* V2Se5 (I4/mmm, #139), under 4 GPa pressure: PBE V/N 31.5 Å³ per atom
* BaSrNbTiO6 (P4mm, #99), (001) biaxial strain, ε = -2.4%: PBEsol V/N 12.4 Å³ per atom
* Sr2SnPbO6 (P4/mmm, #123): SevenNet-l3i5 (machine-learned potential) (remark: without LO-TO splitting) ω_max(Γ) 663 1/cm
* zinc-blende CuCl (F-43m), -2% uniaxial strain along [001]: RPBE lowest optical phonon frequency at Γ (imaginary shown as negative) 99.46 1/cm
* GeTiCSn (Pmm2, #25), constrained to the GeSiCSn lattice: PBEsol D(E) averaged from about 0.2 eV below to about 0.2 eV above E_F 0.457 states/eV per atom, mean magnitude of the group velocity on the Fermi surface 5.200 10⁵ m/s
* Nb3Se4, sheet: rSCAN D(E) averaged from about 0.2 eV below to about 0.2 eV above E_F 0.603 states/eV per atom
* SnO2 (I41/amd, #141), constrained to the TiO2 lattice: GW (G0W0@PBE) theoretical band gap 5.53 eV [measured: unstrained SnO2 (tetragonal): band gap = 3.6 eV (bulk value)]
* Pd4In5Ga3 (P-43m): r2SCAN crystallographic density D_x 8.279 g/cm3, average nearest-neighbor distance 2.681 Å, cell parameter a 6.236 Å, mean Pd-site bond distance (CN = 8) 2.701 Å
* CdHg2Te3 (Imm2, #44), (001) biaxial strain, ε = +1.2%: PBEsol cell parameter a 4.666 Å, unit cell dimension b 13.97 Å, cell length c 6.388 Å, crystallographic density D_x 7.146 g/cm3, average nearest-neighbor distance 2.823 Å, d_min(Cd–first shell) 2.821 Å
* Cs4K2Mn2O5 (C2/m): r2SCAN highest spin moment of any atom 4.250 Bohr magnetons
* In5GaBi6 (P-4m2, #115): PBEsol cell parameter a 4.873 Å, cell length c 14.46 Å, crystallographic density D_x 9.174 g/cm3, average nearest-neighbor distance 3.090 Å
* GaSe, sheet: LDA valence band maximum below the vacuum level 6.04 eV
* alpha-SnO: PBE+D3(BJ) crystallographic density D_x 6.426 g/cm3, average nearest-neighbor distance 2.241 Å, cell parameter a 3.834 Å, cell length c 4.735 Å, shortest distance between tin and a neighbouring atom 2.241 Å [measured: density = 6.45 g/cm³ (tP4), a = 3.802, c = 4.836 Å (litharge type (B10), 299 K)]
* Au3La (P4/mmm, #123): r2SCAN incompressibility 85 GPa
* Sn4Ge3Si3 (R3m, #160): SevenNet-0 (machine-learned potential) V/N 27.2 Å³ per atom
* Ga5AlN6 (Cm), +4.5% biaxial strain in the (100) plane: RPBE hole effective mass (harmonic mean over directions) 0.356 mₑ, total energy per atom referenced to zero strain 47.62 meV/atom, mean in-plane stress (negative in compression) 13.34 GPa
* Zn5Se4Te (I-4m2, #119): Stillinger-Weber (force field) V/N 24.0 Å³ per atom
* TiMoSe4 (P-6m2, #187): PET-OMat-S (machine-learned potential) (remark: doubtful: it includes the strain energy of another functional's geometry) formation energy per atom -0.80 eV/atom
* MgCd2Se3 (P21, #4), uniaxial [010] strain of -1%: vdW-DF conduction-band effective mass 0.13 mₑ
* Rh2CuAl2 (P3m1, #156): PBE theoretical band gap 0.00 eV
* HfTiS4 (P2/m, #10), under 2 GPa pressure: PBE+D3(BJ) cell parameter a 5.477 Å, unit cell dimension b 3.461 Å, cell length c 5.986 Å, crystallographic density D_x 5.189 g/cm3, average nearest-neighbor distance 2.437 Å, d_min(Ti–first shell) 2.422 Å
* Pb2HfZrO6 (I4/m, #87): HSE06@PBE theoretical min. direct gap 3.316 eV
* FePdB2 (Pmc21, #26): LDA theoretical band gap 0.00 eV
* SnSiO4 (C2, #5): PBEsol (remark: without LO-TO splitting) ω_max(Γ) 1131 1/cm